Simulation summary

[MACE-MPA-0 (machine-learned potential)] Ni₂AgPb intermetallic [I4/mmm, No. 139]: ΔE_f = 0.21 eV atom⁻¹